Task: estimate the DFT-r2SCAN result for cubic Sn3Si5 in P-43m, #215 (at 2 GPa).
Answer: theoretical Eg 0.74 eV

Q: What does HSE06@PBE give for a 2D slab of GaInSSe (-1% biaxial strain in its plane)?
A: The electron affinity (EA) is 4.07 eV.

Q: What does PET-OMat-S (machine-learned potential) give for rhombohedral Al2Ga3Sb5 in R3m, #160?
A: The frequency of the lowest Γ-point optical mode (negative values denote imaginary frequencies) is 33.13 1/cm.

Q: What does DFT-PBEsol give for SrFe2HfO6 in R32?
A: The volume is 10.6 Å3/atom.

Q: What does DFT-PBEsol give for MgCd3Sn2O6 in P3m1?
A: The ΔHf is -1.23 eV/atom.

Task: estimate the rSCAN result for a 2D slab of PbMgO2 (remark: doubtful).
Answer: IP 4.65 eV

Task: estimate the DFT-r2SCAN result for wurtzite gallium nitride (+2% biaxial strain in the (0001) plane).
Answer: hole eff. mass (directional harmonic avg.) 0.391 m₀, strain energy 12.23 meV per atom and average of the two in-plane principal stresses (tension taken as positive) 8.335 GPa
In experiments on unstrained GaN (P63mc), the hole mass is 0.6 m_e (density-of-states).

Task: estimate the PW91 result for rhombohedral Cu3TeS3Cl in R3m, #160 (+1% biaxial strain in the (11-20) plane) (remark: doubtful).
Answer: hole eff. mass (directional harmonic avg.) 0.960 m₀

Q: What does MACE-MPA-0 (machine-learned potential) give for trigonal NbTi2CN2 in P3m1, #156?
A: The volume is 10.2 Å3/atom.

Q: What does DFT-PBE give for Al2MoO6 in P42/mnm?
A: The frequency of the lowest Γ-point optical mode (negative values denote imaginary frequencies) is 79.98 1/cm.

Task: estimate the PET-OMAD-S+D3(BJ) (machine-learned potential) result for monoclinic SnGeS2Se2 in Pm, #6.
Answer: B0 48 GPa

Task: estimate the revTPSS result for Ni4InSi in P-6m2.
Answer: density of states within about 0.2 eV of the Fermi energy 0.602 states/eV per atom

Q: What does SevenNet-0 (machine-learned potential) give for ScCu2InO4 in C2/m (remark: without LO-TO splitting)?
A: The maximum zone-center phonon frequency (no LO-TO splitting) is 661 1/cm.

Q: What does DFT-r2SCAN give for ZnGeCS in Pmm2?
A: The theoretical Eg is 0.56 eV.

Q: What does DFT-PBEsol give for Cd4HgS5 in P3m1 (P3m1 order with 20% unlike pairs)?
A: The theoretical Eg is 0.49 eV.

Q: What does DFT-PBE give for cubic hafnium nitride in Fm-3m, #225 (on the lattice of TiN)?
A: The B0 is 555 GPa.
Measurements on unstrained HfN (rock salt, Fm-3m) find a bulk modulus of 306 GPa.

Q: What does WC give for orthorhombic Ti2PbSrO6 in Pmm2, #25 (remark: doubtful: it includes the strain energy of another functional's geometry)?
A: The ΔHf is -2.80 eV/atom.

Q: What does DFT-PBE give for ScInN2 in P3m1?
A: The frequency of the lowest Γ-point optical mode (negative values denote imaginary frequencies) is 119.2 1/cm.

Task: estimate the DFT-PBEsol result for monoclinic Ti3HfO8 in Cm, #8 (-1.2% biaxial strain in the (001) plane).
Answer: volume 12.3 Å3/atom

Task: estimate the r²SCAN+rVV10 result for trigonal VSTe in P3m1, #156.
Answer: density of states within about 0.4 eV of the Fermi energy 0.634 states/eV per atom, electron spin polarization in an energy window around EF 74.57 % and maximum local spin moment 1.448 Bohr magnetons

Q: What does DFT-PBEsol give for tetragonal HgTi2N2 in P4mm, #99 (at 15 GPa)?
A: The volume is 14.1 Å3/atom.

Q: What does PET-MAD-S 1.6+D3(BJ) (machine-learned potential) give for hexagonal Al2SeS in P-6m2, #187?
A: The frequency of the lowest Γ-point optical mode (negative values denote imaginary frequencies) is 31.22 1/cm.

Q: What does DFT-PBE give for trigonal NbMnP2 in P-3m1, #164 (at 3 GPa)?
A: The (V − V0)/V0 is -1.942 %.

Task: estimate the revPBE result for rhombohedral ReW3 in R-3m, #166.
Answer: density of states within about 0.2 eV of the Fermi energy 0.705 states/eV per atom and mean carrier speed at the Fermi energy 6.526 10⁵ m/s